Simulation summary

When the Zr-Zr pair (Zr_Hf–Zr_Hf) in polar orthorhombic HfO2 (Pca21) (charge -1, spin 1/2, about C1 symmetry, nucleus: O with 1 Hf at 2.03 Å and 2 Zr at 2.08 to 2.12 Å, 2.12 Å from the atom with the most spin) is calculated with r2SCAN on HSE06 geometries (remark: the electron may be partly the host's own), the quadrupole coupling eQVzz/h of ¹⁷O is 1.27 MHz and the net spin on the atom (in its Voronoi cell) is 0.033 electrons.
When Si-Si bond cleavage in SiH(SiH3)2-SiH3 (a cluster model of silicon) by OH⁻ in aqueous solution (2 additional explicit water molecules, 1 M etchant, associative mechanism) is calculated with DLPNO-CCSD(T)/CBS//B3LYP-D4 plus ωB97M-V/SMD solvation (remark: this method missed its lab check), the Gibbs energy of the reactant complex relative to the separated reactants (25 °C) is 32.5 kJ/mol, the Gibbs energy of the first transition state relative to the separated reactants (Si-O forms, 25 °C) is 45.7 kJ/mol, the Gibbs energy of the first intermediate relative to the separated reactants (adduct, 25 °C) is 27.5 kJ/mol, the Gibbs energy of the second transition state relative to the separated reactants (Si-Si breaks, 25 °C) is 54.5 kJ/mol, the Gibbs energy of the second intermediate relative to the separated reactants (with the bond broken and a new group on the center, 25 °C) is 42.1 kJ/mol and the Gibbs energy of the third transition state relative to the separated reactants (H transfer, 25 °C) is 44.1 kJ/mol.
When N-site-doped GaN (P63mc, [P]/([P]+[N]) = 6.25%, N_P = 2.7×10²¹ cm⁻³) (neutral dopants in a periodic supercell, undoped r2SCAN lattice parameters, without SOC) is calculated with HSE06 on r2SCAN geometries (remark: not checked against measurements; the valence band edge is ill-defined), the calculated mean energy of the impurity band in the gap (above the valence band edge) is 0.42 eV, the calculated bottom of the impurity band in the gap (above the valence band edge) is -0.22 eV, the calculated top of the impurity band in the gap (above the valence band edge) is 0.90 eV, the filling of the impurity band in the gap is 100 %, the share on P of the impurity band in the gap is 30 % and the share on P's neighbors of the impurity band in the gap is 23 %.
When the reaction H2* → 2 H* on Si-terminated CoSi2(111) precovered with 10.8 H per nm² (1.12 nm² cell) is calculated with RPBE//rev-vdW-DF2, the activation barrier from the adsorbed reactant is 1.04 eV, the reverse activation barrier from the separately adsorbed products is 1.43 eV and the energy of the transition state relative to the gas-phase reactant is 1.06 eV.
We ran HSE06 on r2SCAN geometries on an O atom (bonded to 3 In at 2.09 to 2.19 Å) in am-In2O3 (sample 5, generated by quenching, no defect introduced) (remark: such values missed their lab check; a learned potential made the glass) and found that its quadrupole coupling C_Q of ¹⁷O is 4.92 MHz.
We ran rev-vdW-DF2 on the reaction SiH4* → SiH3* + H* on Ru(10-15) precovered with 1.8 acac per nm² (1.69 nm² cell, acac: acetylacetonate) (remark: this method missed its lab check on clean surfaces' barriers) and found that its reverse activation barrier from the separately adsorbed products is 0.30 eV and its energy of the transition state relative to the gas-phase reactant is -3.14 eV.
When a Ge vacancy close to the interface of a Si0.5Ge0.5 epilayer pseudomorphically strained to Si(001) (2.1 Å deep in Si0.5Ge0.5, measured from interface 1, 4-fold coordinated by Si) is calculated with TASK (remark: one site in one model; shallow levels aren't counted; a nearby site is lower; a lower state of another sort isn't counted), the stable charge with the Fermi level at the VBM of Si0.5Ge0.5 is 0.00 e and the stable charge with the Fermi level at the CBM of Si0.5Ge0.5 is -2 e.
When an O atom (bonded to 1 In, 1 Ga and 1 Zn; 2.90 Å from the defect) at an O vacancy holding one H (charge -1; as H on metal; the missing O was bonded to 1 In and 2 Ga; nearest metals Ga at 1.7 Å, Ga at 2.1 Å, Ga at 2.5 Å, In at 3.2 Å and In at 3.4 Å) in non-crystalline In–Ga–Zn oxide with [In]:[Ga]:[Zn] = 1:2:1 is calculated with HSE06 on r2SCAN geometries (remark: such values missed their lab check; a learned potential made the glass; metals trap two of the electrons, and in HSE06 such forms are almost never as stable as charge +1; includes a lasting rearrangement of the glass), the quadrupole coupling C_Q of ¹⁷O is -3.82 MHz.
We ran DFT-r2SCAN on an O atom (bonded to 2 In, 1 Ga and 1 Zn; 2.89 Å from the defect) at an O vacancy holding one H (charge +1; as H on metal; the missing O was bonded to 2 In and 2 Zn; nearest metals Zn at 2.0 Å, In at 2.1 Å, In at 2.4 Å, Zn at 2.5 Å and Zn at 3.5 Å) in non-crystalline In–Ga–Zn oxide with [In]:[Ga]:[Zn] = 2:1:3 (remark: not checked against measurements; a learned potential made the glass; without the cell's charged background, about 0.2 eV higher per unit of positive charge; with the core hole its sign may differ) and found that its initial-state O 1s binding-energy shift (relative to its element's mean in the defect-free film) is -0.06 eV and its initial-state O 1s binding-energy shift (relative to the same atom without the defect) is 0.10 eV.
We ran transition-state theory on r2SCAN+rVV10 on the reaction CH3* + H* → CH4(g) (recombinative desorption) at neighbouring atoms of two dimers in one row (Ge-CH3 and Ge-H) on otherwise H-saturated Ge(001)(2×1) (2.56 nm² supercell) (remark: this method missed its lab check on barriers) and found that its log10 of the rate constant of crossing the barrier in s⁻¹ (300 °C) is -8.6, its log10 of the rate constant of crossing the barrier in s⁻¹ (400 °C) is -5.3 and its log10 of the rate constant of crossing the barrier in s⁻¹ (500 °C) is -2.9.
When a surface O atom (bonded to Si, and to P of the adsorbate; 0.6 Å below the adsorbate-free surface's top heavy atom; one of 2 alike) beside the adsorbed product of the step O-H* + O-POCl2* → (O)2POCl* + HCl (earlier: POCl3 binds at O-H and loses Cl as HCl) on amorphous SiO2 with 4.1 OH per nm² (coverage 0.69 per nm²) is calculated with HSE06 ΔSCF on r2SCAN+rVV10 geometries (remark: its lab check passed, but had no case like this; one small patch, and a learned potential made the glass; the surface is metastable, as it has a lower form; the product may have lower forms), the core-level O 1s binding energy (from the vacuum level of the adsorbate-free surface, calibrated to one measured line) is 539.33 eV and the core-level O 1s binding-energy shift (relative to the substrate's own line) is 1.16 eV.
When the recoil ejection of SiBr from the surface of Si(111), with one H on each top Si atom, then modified (H replaced by Br: 7.8 per nm²) (kick along the outward normal to the group SiBr as a whole, which has 3 Si-Si bonds to the surface and whose Si lies 2.23 Å below the highest atom, 1.15 nm² cell at 0 K) is calculated with HSE06 on r2SCAN geometries (remark: the same calculation in r2SCAN missed its lab check on differences between elements' cohesive energies), the frozen-atom removal energy (to take neutral SiBr far away with every atom frozen) is 6.12 eV.
We ran DFT-r2SCAN on Au at the Hf position (Au_Hf) in ZrHfO4 (P21) (ordered phase of the alloy) (remark: the spin is unsure) and found that its unpaired electrons (charge +1) is 0.0, its unpaired electrons (charge 0) is 1, its unpaired electrons (charge -1) is 0.0, its unpaired electrons (charge -2) is 1, its unpaired electrons (charge -3) is 0.0 and its local moment on the Au atom (charge 0, in its PAW sphere) is 0.33 μB.
We ran DFT-r2SCAN on an In atom (bonded to 6 O; 3.87 Å from the defect) at an O vacancy holding one H (charge +1; as H on metal; the missing O was bonded to 1 In and 2 Ga; nearest metals In at 1.6 Å, Ga at 1.9 Å, Ga at 3.2 Å, In at 3.2 Å and Ga at 3.3 Å) in amorphous In-Ga mixed oxide with a molar In-to-Ga ratio of 2:1 (remark: such values missed their lab check, which had only other elements; a learned potential made the glass; includes a lasting rearrangement of the glass) and found that its quadrupole coupling C_Q of ¹¹⁵In is 360 MHz and its field-gradient asymmetry η is 0.18.
We ran harmonic transition-state theory on optB88-vdW//rev-vdW-DF2 on the reaction IrO(MeCp)* → IrO* + (MeCp)* on Ir(211) (remark: the same calculation in rev-vdW-DF2 missed its lab check on barriers; an adsorbate's ring lies on the surface, and has nearly left its metal) and found that its log10 of the forward rate constant in s⁻¹ (200 °C) is 10.6, its log10 of the forward rate constant in s⁻¹ (300 °C) is 11.0 and its log10 of the forward rate constant in s⁻¹ (400 °C) is 11.3.
We ran rev-vdW-DF2 on r2SCAN+rVV10 geometries on one NH3 molecule in silicon-rich hydrogenated amorphous silicon nitride (SiN:H) with 13% H (modelled as Si52N56H16) (at one cell's lowest site, centred 2.31 Å from the nearest atom of the undisturbed glass, closest contact N to Si 1.99 Å) (remark: not checked against measurements; the glass is a bond-switching model; for the intact gas, which may also react with the glass) and found that its solution energy (from the free gas, negative if bound) is -0.87 eV.
We ran DD-PBE0 on HSE06 geometries on Mo at the Si position (Mo_Si) in 4H-SiC (4H polytype, charge -1, spin 3/2, on the quasi-cubic site of Si, about Cs symmetry, nucleus: Si with 4 C at 1.85 to 1.89 Å, 3.11 Å from the atom with the most spin, mean of 2 alike) and found that its net spin on the atom (in its Voronoi cell) is 0.033 electrons.
We ran r2SCAN+rVV10 on the reaction N-H* + SiMe(OMe)3 → N-SiMe(OMe)2* + MeOH (first ligand exchange) on β-Si3N4(0001) surface with 6.0 NH2/nm² and 6.0 NH/nm² (cell area 1.50 nm²) and found that its H-O distance at the transition state (a bond that the reaction forms) is 1.36 Å, its Si-N distance at the transition state (a bond that the reaction forms) is 1.81 Å, its N-H distance at the transition state (a bond that the reaction breaks) is 1.16 Å, its Si-O distance at the transition state (a bond that the reaction breaks) is 2.30 Å and its lower bound on the transition state's imaginary frequency is 525 cm-1.
We ran DFT-r2SCAN on a free-standing 1.08 nm thick (0001) film of hexagonal Os (P63/mmc) (5-atomic-layer slab, ordered F adsorption on the top side at a coverage of 7.7 × 10¹⁴ atoms/cm²) (remark: this method missed its lab check on elements' work functions) and found that its work function (mean of the top and bottom faces) is 6.16 eV.
We ran DD-PBE0 on HSE06 geometries on W at the Zr position (W_Zr) in monoclinic ZrO2 (charge -1, spin 3/2, about C1 symmetry, nucleus: O with 3 Zr at 2.09 to 2.16 Å, 2.76 Å from the atom with the most spin) and found that its isotropic ¹⁷O hyperfine coupling a is -13.5 MHz, its axial ¹⁷O hyperfine coupling b (A∥ = a + 2b) is -1.60 MHz, its quadrupole coupling eQVzz/h of ¹⁷O is 1.53 MHz and its net spin on the atom (in its Voronoi cell) is 0.056 electrons.
When the AbBcA BaCcB to AbBcA CbAaC sliding transition in a bilayer of α-In2Se3-type Al2Te3 with the fourfold sides outward (stacking listed bottom to top, anions in uppercase) is calculated with r2SCAN+rVV10 (remark: not checked against measurements), the lattice constant (fixed at the lone layer's) is 4.085 Å, the magnitude of the electrostatic potential step across a lone α-In2Se3-type Al2Te3 layer on this lattice is 1.431 V, the change in the electrostatic potential step (vacuum above minus below) is -83.4 mV, the switchable 2D polarization (half the magnitude of the change in the vertical dipole per area) is 0.369 pC/m, the interlayer binding energy is 15.77 meV/Å² and the peak interlayer shear stress is 278 MPa.
When O interstitial in amorphous InGaZnO4 (cooling rate 3 K/ps) (mean over sites, EF = Ec, versus ½O2) is calculated with DFT-r2SCAN (remark: a learned potential made the glass; not checked against measurements, and a related check on crystals missed), the formation energy (charge -2) is -0.84 eV.
When the Mg-B pair (Mg_Al–B_Al) in 2H-AlN (charge 0, Cs symmetry, local vibrational mode: the 3rd highest of 3, mostly of atoms other than the defect's B, in a phonon gap) is calculated with RPBE at r2SCAN's lattice (remark: its lab check passed, but had no case like this), the harmonic wavenumber is 601 cm-1.
When an O atom (bonded to 2 Ga and 1 Zn; 2.68 Å from the defect) at an O vacancy with two H 3.4 and 5.8 Å away (charge +2; as one H on metal and a hydroxyl; the missing O was bonded to 2 Ga and 1 Zn; the metals nearest to the vacant site are Ga at 1.7 Å, Ga at 2.0 Å, Zn at 2.2 Å, Ga at 3.3 Å and Zn at 3.4 Å) in amorphous Ga-Zn oxide (Ga:Zn = 2:1) is calculated with LAK on r2SCAN geometries (remark: such values missed their lab check; a learned potential made the glass; includes a lasting rearrangement of the glass), the quadrupole coupling C_Q of ¹⁷O is -4.69 MHz.
We ran HSE06 + one-dimensional multiphonon theory on Si on Al's site in theta-Al2O3 (C2/m) (on the Al site with 4 O neighbours at a mean 1.77 Å, net spin 1 μB at charge 0 and 0 μB at charge -1) (remark: one charge is never the lowest (negative U); such values missed their lab check badly, and real capture can be far faster) and found that its direct multiphonon capture cross-section at 300 K (electron capture at charge 0) is 1e-16 cm², its direct multiphonon capture cross-section at 150 K (electron capture at charge 0) is 3e-17 cm², its direct multiphonon capture cross-section at 450 K (electron capture at charge 0) is 3.9e-16 cm², its direct multiphonon capture coefficient at 300 K (electron capture at charge 0) is 1.9e-09 cm³/s and its activation energy of the capture cross-section near 300 K (electron capture at charge 0) is 0.08 eV.
We ran DFT-r2SCAN on Pt at the Si position (Pt_Si) in orthorhombic Si2CN4 (Aea2) and found that its distance from the Pt atom to its nearest neighbour, N (charge +2) is 1.88 Å, its displacement of the Pt atom from the lattice site (charge +2) is 0.33 Å, its distance from the Pt atom to its nearest neighbour, N (charge +1) is 1.92 Å, its displacement of the Pt atom from the lattice site (charge +1) is 0.39 Å, its distance from the Pt atom to its nearest neighbour, N (charge 0) is 2.00 Å and its displacement of the Pt atom from the lattice site (charge 0) is 0.46 Å.
We ran rev-vdW-DF2 on Mg substituted for one Si atom 5.1 Å below the Si-terminated C49-TiSi2(021) surface (setting with a < c < b) (remark: this method missed its lab check on pure metals; the real surface would probably be partly covered by its own adatoms) and found that its substitution energy (Mg taken from solid Mg, Si returned to solid Si) is 1.13 eV.
When Be on Ga's site next to C on O's site in β-Ga2O3 (C2/m) (in its lowest form at each charge) is calculated with DFT-HSE06 (remark: its two charges lie on unlike sites or axes; not checked against measurements), the transition level above the valence band top at a hydrostatic volume change of -1.5% (+3/+1) is 2.927 eV, the transition level above the valence band top at a hydrostatic volume change of +1.5% (+3/+1) is 2.970 eV, the transition level above the valence band top at -2% biaxial strain in the (001) plane (+3/+1) is 3.067 eV, the transition level above the valence band top at +2% biaxial strain in the (001) plane (+3/+1) is 2.725 eV, the transition level above the valence band top at -1% strain under uniaxial stress along [100] (+3/+1) is 3.011 eV and the transition level above the valence band top at +1% strain under uniaxial stress along [100] (+3/+1) is 2.878 eV.
When solid Pd(C11H5F6N2)(hfac) (C11H5F6N2 has SMILES FC(F)(F)c1cc(C(F)(F)F)c(-c2ccccn2)[n-]1) (molecular solid, P-1, 8 f.u. per primitive cell) is calculated with rev-vdW-DF2, the mean Pd-O bond length is 2.003 Å, the mean Pd-N bond length is 2.003 Å, the shortest intermolecular F-H contact is 2.30 Å, the shortest intermolecular F-F contact is 2.57 Å, the shortest intermolecular F-C contact is 2.89 Å and the shortest intermolecular Pd-Pd contact is 3.32 Å.
When a Si atom (bonded to 1 F at 1.60 Å, 1 O at 1.62 Å and 2 Si at 2.33 to 2.34 Å; bonded to the added F; 0.5 Å into the Si from the Si/SiO2 interface at the channel's lower face) at a Si dangling bond (backed by two Si and one O) with added F (charge 0; 0.1 Å into the amorphous SiO2 from the Si/SiO2 interface at the channel's lower face) in a stack of Si(001)/SiO2/HfO2 stack is calculated with HSE06 ΔSCF (remark: atoms' shifts narrowly missed their lab check; one small model of the interface; the frozen core made Si's shifts 12% too large in test molecules), the core-level Si 2p binding-energy shift (relative to the mean line inside the Si without the defect) is 1.92 eV.
When a Ga atom (bonded to 4 O; 3.92 Å from the defect) at an O vacancy with one H 2.8 Å away (charge -1; as H on metal; the missing O was bonded to 3 In; the metals nearest to the vacant site are In at 1.9 Å, In at 2.0 Å, In at 2.5 Å, In at 3.1 Å and In at 3.2 Å) in non-crystalline In–Ga–Zn oxide with [In]:[Ga]:[Zn] = 4:2:3 is calculated with HSE06 on r2SCAN geometries (remark: such values missed their lab check; a learned potential made the glass; metals trap two of the electrons, and in HSE06 such forms are almost never as stable as charge +1), the quadrupole coupling C_Q of ⁷¹Ga is 18.3 MHz.
When an O atom (bonded to 3 In and 1 Ga; 3.21 Å from the defect) at an O vacancy holding one H (charge +1; as H on metal; the missing O was bonded to 1 In and 2 Zn; nearest metals Zn at 1.9 Å, Zn at 2.0 Å, In at 2.1 Å, In at 3.3 Å and Ga at 3.4 Å) in amorphous In-Ga-Zn oxide (In:Ga:Zn = 3:1:2) is calculated with DFT-r2SCAN (remark: not checked against measurements; a learned potential made the glass; without the cell's charged background, about 0.2 eV higher per unit of positive charge; with the core hole its sign may differ), the initial-state O 1s binding-energy shift (relative to its element's mean in the defect-free film) is 1.00 eV and the initial-state O 1s binding-energy shift (relative to the same atom without the defect) is 0.20 eV.